Calculated properties

Calculations on Hf$_{3}$Ru$_{2}$Pd (101) in P4/mmm (12.1 Å film) with r2SCAN+SOC yield a DOS within ~0.2 eV of E$_{F}$ of 0.620 states/eV per atom. With optPBE-vdW, we obtain for Te substituting for In in wurtzite InSb in P63mc (5.56% Te) (remark: doubtful) a net spin magnetisation per cell of 0.464 μB and a maximum site-projected spin moment of 0.069 μB. Calculations on a neutral vacant niobium site (15-fold site) in Nb$_{3}$GaC in Cmcm (30-atom cell, from the pure elements) with rMS-RPBEl (remark: doubtful: it includes the strain energy of another functional's geometry) yield an energy of formation of 3.95 eV. Calculations on a neutral vacant indium site (site 6 of 6) in In$_{9}$Ga$_{2}$Sn in Pmmm (24-atom cell) with HISS yield a DOS within ~0.4 eV of E$_{F}$ of 0.395 states/eV per atom.